First-principles data

1. bare Ru(0001) surface, reaction MeSH → CH3S* + H* (by C-H scission; MeSH = methanethiol), simulation cell cross-section 1.01 nm²: r2SCAN+rVV10 Bader atomic charge of the C atom taking part in the reaction, at the transition state -0.24 e, Bader atomic charge of the H atom taking part in the reaction, at the transition state 0.01 e
2. rutile GeO2 [P42/mnm], Si on O's site: r2SCAN meta-GGA dNN(Si–O) at q = +4 1.73 Å, silicon displacement from the lattice site in the +4 charge state 1.46 Å, dNN(Si–O) at q = +2 1.75 Å, silicon displacement from the lattice site in the +2 charge state 1.34 Å
3. wurtzite Ga0.75Sc0.25N containing 8.33 at.% boron relative to total cations, zero pressure, one Ga32Sc12B4N48 SQS: r2SCAN meta-GGA (remark: not checked against measurements) lattice constant a 3.255 Å, lattice parameter c 5.141 Å
4. the first intermediate in the aqueous cleavage of the Si-O bond of Si(OH)3-OH by acetic acid, 3 further explicit waters, etchant at 1 mol/L, associative path; at this point: adduct: ωB97M-V/SMD//B3LYP-D4 Wiberg index of the scissile Si–O bond to the leaving group 0.71, net atomic charge of the silicon centre from intrinsic atomic orbitals 1.88 e, IAO atomic charge on the departing O atom -0.91 e